| compound | case | theory | remark | dissociation energy at 0 K [eV] |
|---|---|---|---|---|
| the gas-phase dissociation CHF2CF2CH2F → CHF2CFCH2F + F | parent molecule: 1,1,2,2,3-pentafluoropropane | CCSD(T)//ωB97X-D3(BJ) | not checked against measurements | 5.06 |
| the gas-phase dissociation MoCl2(CO)3 → MoCl2(CO)2 + CO | - | B2GP-PLYP-D3(BJ)//ωB97X-D3(BJ) | not checked against measurements; a ground state's spin is unsure | 1.10 |
| the gas-phase dissociation IrS2 → IrS + S | - | B2GP-PLYP-D3(BJ)//ωB97X-D3(BJ) | not checked against measurements | 4.16 |
| gas-phase dissociation AlMe(Me-amd) → Al(Me-amd) + CH3 | Me-amd: N,N'-dimethylacetamidinato | r2SCAN-D4//ωB97X-D3(BJ) | not checked against measurements | 2.16 |
| gas-phase ZrCl3 fragmenting into ZrCl2 and atomic chlorine | - | B2GP-PLYP-D3(BJ)//ωB97X-D3(BJ) | not checked against measurements | 5.29 |
| the gas-phase dissociation Re(O)H → ReH + O | - | PBE0-D3(BJ)//ωB97X-D3(BJ) | not checked against measurements; includes a large, rough spin-orbit shift; a ground state's spin is unsure | 6.32 |
| gas-phase TaF2Cl3 fragmenting into TaF2Cl2 and atomic chlorine | - | r2SCAN-D4//ωB97X-D3(BJ) | not checked against measurements | 4.15 |
| vapor-phase Si(SiH3)Cl3 splitting into neutral SiCl3 and SiH3 fragments | - | CCSD(T)//ωB97X-D3(BJ) | not checked against measurements | 3.33 |
| gas-phase dissociation SiMe3(NHtBu) → SiMe3 + NHtBu | - | PBE0-D3(BJ)//ωB97X-D3(BJ) | not checked against measurements | 4.14 |
| gas-phase IrCl3Br fragmenting into IrCl2Br and atomic chlorine | - | PBE0-D3(BJ)//ωB97X-D3(BJ) | not checked against measurements; a ground state's spin is unsure | 2.32 |
| gas-phase CH2I fragmenting into CH2 and atomic iodine | - | r2SCAN-D4//ωB97X-D3(BJ) | not checked against measurements | 2.77 |
| gas-phase dissociation SnMe3(acac) → SnMe2(acac) + CH3 | acac: acetylacetonato | r2SCAN-D4//ωB97X-D3(BJ) | not checked against measurements | 2.51 |
| gas-phase dissociation MeOCH2CH2OMe → CH2OMe + CH2OMe | parent molecule: 1,2-dimethoxyethane | ωB97M-V//ωB97X-D3(BJ) | not checked against measurements | 3.46 |
| gas-phase HfO(OH)2 fragmenting into Hf(OH)2 and atomic oxygen | - | CCSD(T)//ωB97X-D3(BJ) | not checked against measurements | 6.80 |
| gas-phase HCOCl fragmenting into CHCl and atomic oxygen | - | PBE0-D3(BJ)//ωB97X-D3(BJ) | not checked against measurements; a ground state's spin is unsure | 7.84 |
| the gas-phase dissociation Si(SiH3)F → Si(SiH3) + F | - | B2GP-PLYP-D3(BJ)//ωB97X-D3(BJ) | not checked against measurements | 5.92 |
| the gas-phase dissociation CHF2CH2 → CHF2CH + H | parent molecule: 2,2-difluoroethyl radical | B2GP-PLYP-D3(BJ)//ωB97X-D3(BJ) | not checked against measurements | 4.68 |
| gas-phase ZnFBr fragmenting into ZnBr and atomic fluorine | - | B2GP-PLYP-D3(BJ)//ωB97X-D3(BJ) | not checked against measurements | 5.08 |
| the gas-phase dissociation C2Cl4 → CCl2 + CCl2 | parent molecule: tetrachloroethylene | PBE0-D3(BJ)//ωB97X-D3(BJ) | not checked against measurements | 5.11 |
| gas-phase dissociation MoCpMe(CO) → MoCpMe + CO | - | B2GP-PLYP-D3(BJ)//ωB97X-D3(BJ) | not checked against measurements; a ground state's spin is unsure | 1.67 |
| gas-phase dissociation HNEt2 → NHEt + C2H5 | parent molecule: diethylamine | ωB97M-V//ωB97X-D3(BJ) | not checked against measurements | 3.44 |
| gas-phase dissociation BH2(OiPr) → BH(OiPr) + H | - | CCSD(T)//ωB97X-D3(BJ) | not checked against measurements | 4.42 |
| gas-phase NiHF fragmenting into NiF and atomic hydrogen | - | B2GP-PLYP-D3(BJ)//ωB97X-D3(BJ) | not checked against measurements | 2.35 |
| gas-phase dissociation Zr(OMe)4(CO) → Zr(OMe)4 + CO | - | r2SCAN-D4//ωB97X-D3(BJ) | not checked against measurements | 0.12 |